Calculated properties

DFT-HSE06 run on α-alumina in #167, N atom occupying an O lattice site next to a vacancy on the Al sublattice, charge -3, spin 1/2, about C1 symmetry, nucleus: Al with 1 N at 1.83 Å and 5 O at 1.86 to 1.99 Å, 1.83 Å from the atom with the most spin (remark: the isotropic part lacks core polarization) finished: smallest-magnitude principal value of the ²⁷Al hyperfine tensor = -30.5 MHz, aluminum-27 A-tensor principal value ranked second by magnitude = -35.4 MHz, aluminum-27 A-tensor principal value with the largest magnitude = -35.7 MHz